Calculated properties

[r2SCAN] Si (Fd-3m), cleavage through a sheet of S on Si sites in the (111) plane, 1.95 S per nm² or 1 per 4 primitive cells of the plane, neutral cell, cut between atomic planes 2.36 Å apart: rigid separation energy (at a rigid opening of 2.2 Å) = 2.916 J/m², rigid separation energy (rigidly separated, far apart) = 3.036 J/m²
[r²SCAN+rVV10] initially unpassivated aluminum (110) surface with sulfur adsorbed to an areal density of 17.8 atoms/nm², reaction S(g) → S(surface), 0.90 nm² cell (remark: this method missed its lab check; a rebuilt layer, which a real surface needn't reach): mean reaction energy (from zero up to this coverage) = -5.07 eV
[r²SCAN+rVV10] polar orthorhombic (Pca21) Hf0.5Zr0.5O2 with Gd on 6.25% of the cation sites and compensating vacancies on 1.56% of the O sites, (001) film at -2% biaxial strain, one quasi-random Hf15Zr15Gd2O63 cell, single domain, axis 1 the long one and 3 along the polarization as counted from fluorite (remark: not checked against measurements): piezoelectric constant d33,f of a clamped film (along its normal) = -2.69 pm/V
[r²SCAN+rVV10//rev-vdW-DF2] AlH2Cp adsorbed on Al-terminated θ-CuAl2(001) (remark: the same calculation in rev-vdW-DF2 missed its lab check): formation energy (against AlH2Cp(g)) = -2.02 eV, formation energy (against Al(s), CH4(g) and H2(g)) = 5.40 eV
[r²SCAN-D4//ωB97X-D3(BJ)] gas-phase dissociative ionization e⁻ + SeMeCl → SeCl⁺ + CH3 + 2 e⁻ (remark: not checked against measurements): thermochemical threshold energy at 0 K = 11.65 eV
[B2GP-PLYP-D3(BJ)//ωB97X-D3(BJ)] the gas-phase dissociative ionization e⁻ + Ti(allyl)Cl3 → TiCl3 + allyl⁺ + 2 e⁻ (remark: not checked against measurements): thermochemical threshold energy at 0 K = 10.01 eV
[scalar-relativistic r²SCAN] isolated neutral He–Si diatomic system, lowest electronic state found, spin-unrestricted: expectation value of S² (2 Å apart) = 2.01, expectation value of S² (2.2 Å apart) = 2.01, expectation value of S² (2.4 Å apart) = 2.01, expectation value of S² (2.6 Å apart) = 2.01
[HSE06] polar orthorhombic zirconia, Mo_Zr center: distance from the Mo atom to its nearest neighbour, O (charge +2) = 1.76 Å, displacement of the Mo atom from the lattice site (charge +2) = 0.15 Å, distance from the Mo atom to its nearest neighbour, O (charge +1) = 1.90 Å, displacement of the Mo atom from the lattice site (charge +1) = 0.04 Å, distance from the Mo atom to its nearest neighbour, O (charge 0) = 2.03 Å, displacement of the Mo atom from the lattice site (charge 0) = 0.06 Å
[r2SCAN] amorphous In-Ga-Zn oxide (In:Ga:Zn = 2:1:1), O atom (of a hydroxyl; neighbours In at 2.13 Å (which has 5 O), In at 2.13 Å (6 O), In at 2.53 Å (3 O); H at 1.005 Å; 1.0 Å from the defect) at interstitial H (charge -1; as a hydroxyl; nearest metals In at 2.6 Å, In at 2.6 Å, Ga at 2.6 Å, In at 3.0 Å and In at 3.1 Å) (remark: such values missed their lab check; a learned potential made the glass; it may ionize in a larger cell; metals trap two of the electrons, and in HSE06 such forms are almost never as stable as charge +1; includes a lasting rearrangement of the glass): quadrupole coupling C_Q of ¹⁷O = -3.92 MHz, field-gradient asymmetry η = 0.42
[r²SCAN+rVV10] hydrogenated amorphous silicon carbonitride (SiCN:H) with 39% H (modelled as Si36N22C28H54), one H2O molecule, at one cell's lowest site, centred 2.08 Å from the nearest atom of the undisturbed glass, closest contact H to H 1.69 Å (remark: not checked against measurements; the glass is a bond-switching model; for the intact gas, which may also react with the glass): solution energy (from the free gas, negative if bound) = -0.47 eV, zero-point correction to the solution energy = 0.06 eV
[binary-encounter-Bethe (BEB) theory on Hartree-Fock orbitals with an ωB97M-V threshold] gaseous OsI2, name: osmium diiodide (remark: not checked against measurements; its ionization threshold is unsure; Hartree-Fock's electronic state may differ from DFT's): electron-impact ionization rate coefficient (Maxwellian electrons, kT = 2 eV) = 6.9e-16 m³/s, electron-impact ionization rate coefficient (Maxwellian electrons, kT = 3 eV) = 5.2e-15 m³/s, electron-impact ionization rate coefficient (Maxwellian electrons, kT = 5 eV) = 3e-14 m³/s, electron-impact ionization rate coefficient (Maxwellian electrons, kT = 10 eV) = 1.3e-13 m³/s
[LAK on r²SCAN geometries] amorphous In-Ga-Zn oxide (In:Ga:Zn = 4:1:1), O atom (bonded to 3 In; 3.03 Å from the defect) at an O vacancy holding two H (charge +2; as one H on metal and a hydroxyl; the missing O was bonded to 4 In; nearest metals In at 2.1 Å, In at 2.2 Å, In at 2.3 Å, In at 2.7 Å and In at 3.6 Å) (remark: such values missed their lab check; a learned potential made the glass; includes a lasting rearrangement of the glass): quadrupole coupling C_Q of ¹⁷O = 4.67 MHz